Calculated properties

HSE06 on r2SCAN geometries gives Se-doped InGaZnO₄ (R3m, 11.1% of Ga sites substituted, 1.4×10²¹ cm⁻³) (host crystal with unmixed Ga and Zn layers at its undoped r2SCAN lattice constants, regularly spaced neutral dopants on sites with mirror symmetry only, without spin-orbit effects) (remark: not checked against measurements; another form is close in energy, and other methods may prefer it) a mean energy of the minority-spin Se p level in the conduction band (above the valence band edge) of 5.88 eV, a bottom of the minority-spin Se p level in the conduction band (above the valence band edge) of 5.78 eV, a top of the minority-spin Se p level in the conduction band (above the valence band edge) of 5.94 eV, a filling of the minority-spin Se p level in the conduction band of 0.0 % and a share on Se of the minority-spin Se p level in the conduction band of 36 %.